First-principles data

formula, system, functional, remark, result
Ru(0001) with a quarter monolayer of atomic oxygen adsorbed at hcp hollows in a (2×2) arrangement, "N atom (bonded to H and 2 C, and to Ru of the surface) of intact adsorbed HNEtMe, adsorbate coverage of 0.99 per nm²", r²SCAN+rVV10, -, bond length N-H 1.02 Å; shortest bond length N-C 1.48 Å; longest bond length N-C 1.49 Å; bond length N-Ru (to the surface) 2.28 Å; height above the adsorbate-free surface's top heavy atom 1.1 Å
hydroxyl-covered (0001) face of alpha-Al2O3 bearing 15.3 bridged OH groups per square nanometre, "N atom (in a molecule with no bond to the surface; bonded to H, C and N; donating an H bond to O) of intact adsorbed 1,2,4-triazole, adsorbate coverage of 0.73 per nm²", r²SCAN+rVV10, -, bond length N-H 1.05 Å; bond length N-C 1.34 Å; bond length N-N 1.35 Å; hydrogen-bond length from H to its acceptor (donated to O) 1.62 Å; height above the adsorbate-free surface's top heavy atom 2.5 Å
"θ-TaN(0001), with a full layer of NH in the places of the next N", "surface N atom (bonded to H and 3 Ta, and to Ta of the adsorbate; 0.1 Å above the adsorbate-free surface's top heavy atom; one of 2 alike) beside the adsorbed product of the step N-TaCl4* + H → N-TaCl3* + HCl (earlier: TaCl5 binds at N-H and loses Cl as HCl), adsorbate coverage of 1.12 per nm²", r²SCAN+rVV10, an idealized termination; the program warned about the relaxation's electronic state; the product may have lower forms, bond length N-H 1.03 Å; shortest bond length N-Ta 2.15 Å; longest bond length N-Ta 2.21 Å; bond length N-Ta (to the adsorbate) 2.13 Å
bare (0001)-oriented β-Si3N4 surface, "surface N atom (bonded to H and 2 Si; 0.3 Å below the adsorbate-free surface's top heavy atom) beside reacted dicobalt hexacarbonyl tert-butylacetylene (split into C12H9Co2O6 (on N and Si) and H (on N)), adsorbate coverage of 0.67 per nm²", r²SCAN+rVV10, "the surface is metastable, as it has a lower form; other products may be lower", bond length N-H 1.02 Å; shortest bond length N-Si 1.67 Å; longest bond length N-Si 1.77 Å
pristine copper (111) substrate, "N atom (in NH2; bonded to 2 H, and to 2 Cu of the surface) of the adsorbed product of the step NH3 → NH2* + H* (NH3 dissociates at a bond to H), adsorbate coverage of 1.14 per nm²", r²SCAN+rVV10, the product may have lower forms, bond length N-H 1.02 Å; bond length N-Cu (to the surface) 1.96 Å; height above the adsorbate-free surface's top heavy atom 1.6 Å
bare Ag(111), "N atom (in H3N2; bonded to H and N, and to 2 Ag of the surface) of the adsorbed product of the step N2H4 → NHNH2* + H* (N2H4 dissociates at a bond to H), coverage 0.87 per nm²", r²SCAN+rVV10, the product may have lower forms, bond length N-H 1.02 Å; bond length N-N 1.45 Å; shortest bond length N-Ag (to the surface) 2.21 Å; longest bond length N-Ag (to the surface) 2.27 Å; height above the adsorbate-free surface's top heavy atom 1.7 Å